Calculations on a hafnium dopant on a zirconium site (site 1 of 2) in TiZr$_3$N$_4$ [I4/mmm] (8.33% Hf doping) with PBEsol yield a DOS within ~0.4 eV of E$_F$ of 0.387 states/eV per atom. Calculations on a tantalum dopant on a strontium site in Pt$_9$Ca$_2$Sr [R-3m] (1-in-4 replacement) with PBEsol yield a DOS within ~0.4 eV of E$_F$ of 0.593 states/eV per atom.